Computed values

HfFeAl(010) [Cmcm, orthorhombic]
functional: r2SCAN
work function φ: 4.01 eV

Zr6N [P-31m], (2-1-12) surface
functional: r2SCAN
work function φ: 3.19 eV

Pr3AsSe2(010) [Immm, orthorhombic]
functional: r2SCAN
work function φ: 2.71 eV

Ho3Ga4 [Immm], (112) surface
functional: r²SCAN+rVV10
work function φ: 3.97 eV

Ti2NbO(100) [Cmmm, orthorhombic]
functional: r2SCAN
work function φ: 4.09 eV

La3HfO(111) [Pm-3m, cubic]
functional: r²SCAN+rVV10
work function φ: 3.43 eV

antiperovskite Sc3InN(210) [Pm-3m, cubic]
functional: r2SCAN
work function φ: 3.33 eV

TiV3(331) [Fm-3m, cubic]
functional: r2SCAN
work function φ: 3.90 eV

MnPd4Au3 [I4/mmm], (116) surface
functional: r2SCAN
work function φ: 4.98 eV

Dy2Fe15Co2C(001) [C2/m, monoclinic]
functional: r2SCAN
work function φ: 3.77 eV

Ag8Au3 [C2/m], (010) surface
functional: r2SCAN
work function φ: 4.36 eV

epsilon-tantalum nitride(10-11) [P-62m, hexagonal]
functional: r2SCAN
work function φ: 4.01 eV
experiment: TaN (phase not stated): work function 4.3 eV (film, approximate, gate metal)

A15 V3Sb(310) [Pm-3n, cubic]
functional: r2SCAN
work function φ: 4.02 eV

MoP2 [Cmc21], (010) surface
functional: r²SCAN+rVV10
work function φ: 4.93 eV

Ti2HgN(10-10) [P63/mmc, hexagonal]
functional: r2SCAN
work function φ: 4.01 eV

CaY3In4(11-20) [R-3m, rhombohedral]
functional: r²SCAN+rVV10
work function φ: 3.55 eV